We ran r2SCAN with HSE06's shift on Si23As27Se50 glass (at.%) (remark: a learned potential made the glass) and found that its RI at 1550 nm is 2.459.
When Ge42Sb21Te37 glass (at.%) is calculated with r2SCAN with HSE06's shift (remark: a learned potential made the glass), the RI at 1550 nm is 5.266.
We ran r2SCAN with HSE06's shift on In13Ge25Se62 glass (at.%) (remark: a learned potential made the glass) and found that its RI at 1550 nm is 2.735.
We ran r2SCAN with HSE06's shift on Ge5Sb13Te76S6 glass (at.%) (remark: a learned potential made the glass) and found that its RI at 1550 nm is 4.978.
When Ge38Te62 glass (at.%) is calculated with r2SCAN with HSE06's shift (remark: a learned potential made the glass), the RI at 1550 nm is 4.468.
When In8Se80S12 glass (at.%) is calculated with r2SCAN with HSE06's shift (remark: a learned potential made the glass), the RI at 1550 nm is 2.724.
When amorphous Ge35Te35Se30 is calculated with r2SCAN with HSE06's shift (remark: a learned potential made the glass), the RI at 1550 nm is 3.463.
When Ge24Se65S11 glass (at.%) is calculated with r2SCAN with HSE06's shift (remark: a learned potential made the glass), the RI at 1550 nm is 2.408.